Simulation summary

Task: estimate the rev-vdW-DF2 result for the reaction Ru(EtCp)(dmpd)(g) + 22/3 H2(g) → Ru(s) + 16/3 C2H4(g) + 10/3 CH4(g) (dmpd: 2,4-dimethylpentadienyl) (remark: this method missed its lab check, putting depositions too far uphill).
Answer: electronic contribution to the reaction energy -1.57 eV, ΔG_rxn (200 °C, each gas at 1 bar) -2.08 eV, ΔG_rxn (300 °C, each gas at 1 bar) -2.36 eV and ΔG_rxn (400 °C, each gas at 1 bar) -2.60 eV

Task: estimate the rev-vdW-DF2 result for the reaction Rh(hfac)(CO)2(g) + 3 (CH3)2NNH2(g) → Rh(s) + 3 CH3NCH2(g) + 3 HCN(g) + 4 CO(g) + 1/2 H2(g) + 6 HF(g) (hfac: hexafluoroacetylacetonate) (remark: this method missed its lab check, putting depositions too far uphill).
Answer: electronic contribution to the reaction energy 5.69 eV, ΔG_rxn (200 °C, each gas at 1 bar) -4.74 eV, ΔG_rxn (300 °C, each gas at 1 bar) -6.67 eV and ΔG_rxn (400 °C, each gas at 1 bar) -8.60 eV

Q: What does RPBE//rev-vdW-DF2 give for the reaction [IrCl3]2(g) → 2 Ir(s) + 3 Cl2(g) (remark: this method missed its lab check, putting depositions too far uphill)?
A: The electronic contribution to the reaction energy is 1.78 eV, the ΔG_rxn (200 °C, each gas at 1 bar) is 0.54 eV, the ΔG_rxn (300 °C, each gas at 1 bar) is 0.30 eV and the ΔG_rxn (400 °C, each gas at 1 bar) is 0.06 eV.

Task: estimate the RPBE//rev-vdW-DF2 result for the reaction MoCp(CO)2(NO)(g) + 2 HCHO(g) → Mo(s) + CO2(g) + 2 C2H2(g) + HCN(g) + 3 CO(g) + 2 H2(g) (remark: this method missed its lab check, putting depositions too far uphill).
Answer: electronic contribution to the reaction energy 5.22 eV, ΔG_rxn (200 °C, each gas at 1 bar) 0.46 eV, ΔG_rxn (300 °C, each gas at 1 bar) -0.40 eV and ΔG_rxn (400 °C, each gas at 1 bar) -1.26 eV